1. nickel monosilicide (space group No. 62), freestanding 0.84-nm-thick (001)-oriented thin film, 12-atomic-layer slab, both surfaces Si-terminated, unrelaxed spacing of 0.59 Å to the subsurface Ni layer, ordered O adlayer (5.9 atoms/nm²) on the top surface, T = 300 K, transport along [010]: PBEsol on rescaled r2SCAN geometries (remark: not checked against measurements) ballistic conductance divided by width (Gb/W) 5.62 G₀/nm, ballistic conductance per unit cross-sectional area 0.523 ×10¹⁵ S/m², ballistic conductance per area normalized to the bulk value 0.905, σ/σ_bulk in the constant relaxation time approximation with τ = τ_bulk 0.655